{"compound": "HfSiO4", "space_group": "I4_1/amd, no. 141", "system": "pair made of a Ti-on-Hf substitution and an O vacancy", "method": "HSE06", "(+1/+2) double donor level above the valence band [eV]": 2.95, "(+1/+2) double donor level below the conduction band [eV]": 4.29, "(0/+1) donor level above the valence band [eV]": 3.77, "(0/+1) donor level below the conduction band [eV]": 3.47, "(−1/0) acceptor level above the valence band [eV]": 3.92, "(−1/0) acceptor level below the conduction band [eV]": 3.32}
{"compound": "diamond cubic Si", "space_group": "Fd-3m, no. 227", "system": "pair made of Sn on a lattice site and a Ni interstitial", "method": "HSE06", "remark": "Sn_Si–Ni_i(0) is lower with its parts further apart", "E_bind (isolated defects minus complex) for (Sn(Si)–Ni(i))⁰ formed from Sn(Si)⁰ + Ni(i)⁰ [eV]": -0.11}
{"compound": "GaAl3N4", "space_group": "Cm", "system": "Ga on Al's site, site 2a at 0.75 0 0.08, in the growth that favours it most", "method": "r²SCAN with HSE06 band edges", "E_f(q = 0, EF = E_VBM) [eV]": 0.07}
{"compound": "ordered In0.5Al0.5N", "space_group": "Pna2_1, no. 33", "system": "In vacancy, atomic chemical potentials pinned by the products of host decomposition", "method": "r²SCAN with HSE06 band edges", "E_f(q = +3, EF = E_VBM) [eV]": 3.69, "E_f(q = +2, EF = E_VBM) [eV]": 4.80, "E_f(q = 0, EF = E_VBM) [eV]": 6.09, "E_f(q = -1, EF = E_VBM) [eV]": 7.79, "E_f(q = -2, EF = E_VBM) [eV]": 9.82, "E_f(q = -3, EF = E_VBM) [eV]": 12.29}
{"compound": "wurtzite GaN", "space_group": "P6_3mc, no. 186", "system": "pair made of a Fe-on-Ga substitution and a P-on-N substitution", "method": "r²SCAN", "E_bind (isolated defects minus complex) for (Fe(Ga)–P(N))⁺¹ formed from Fe(Ga)⁰ + P(N)⁺¹ [eV]": 1.02, "E_bind (isolated defects minus complex) for (Fe(Ga)–P(N))⁰ formed from Fe(Ga)⁰ + P(N)⁰ [eV]": 0.19, "E_bind (isolated defects minus complex) for (Fe(Ga)–P(N))⁻¹ formed from Fe(Ga)⁻¹ + P(N)⁰ [eV]": 0.41}
{"compound": "beta-AlF3(010)", "system": "half a layer of Al termination above F, from the bulk band edges", "method": "r²SCAN", "valence band maximum below the vacuum level [eV]": 11.68}
{"compound": "Ti4SiN2", "space_group": "Cmcm", "system": "(130) surface, ending in Si over Ti", "method": "r²SCAN", "workfunction [eV]": 3.83}
{"compound": "CdC10N2H8I2(010)", "space_group": "Cmmm, no. 65", "system": "H2I termination above 2 H", "method": "r²SCAN+rVV10", "I surface-atom displacement along the outward normal, referenced to the slab center [Å]": -0.01, "H surface-atom displacement along the outward normal, referenced to the slab center [Å]": 0.00}
{"compound": "Cu3TaTe4", "space_group": "P-43m", "system": "Mg on Cu's site", "method": "r²SCAN+rVV10 with HSE06 band edges", "zero-phonon energy for hole capture at a centre of charge 0 [eV]": 1.21, "lattice reorganization energy λ (h⁺ capture, initial q = 0) [eV]": 0.04, "emission peak energy for radiative hole capture in charge state 0 [eV]": 1.17, "full width at half maximum of the emission band at room temperature for hole capture at charge 0 [eV]": 0.10}
{"compound": "SbO5As", "space_group": "P2_12_12_1, no. 19", "system": "Sb vacancy", "method": "r²SCAN with HSE06 band edges", "unpaired-spin count for q = -3": 0.00}
{"compound": "wolframite-type NiMoO4", "space_group": "P2/c", "system": "(001) surface, ending in O over O", "method": "r²SCAN+U", "occupied surface-state level above the bulk VBM [eV]": 0.12, "mean of the two principal surface stresses (tension positive) [N/m]": -0.6}
{"compound": "Rb2SiF6(331)", "space_group": "Fm-3m, no. 225", "system": "2 F termination above Rb, from the bulk band edges", "method": "HSE06", "valence band maximum below the vacuum level [eV]": 9.87}